DFT results

PtPdGeSi (Pmn21), +2% uniaxial strain along [001] by DFT (LDA) -> electronic density of states near the Fermi level (within about 0.2 eV) 0.258 states/eV per atom
Ni4SiGe3 (Pm) by MS2 -> electronic density of states near the Fermi level (within about 0.2 eV) 0.281 states/eV per atom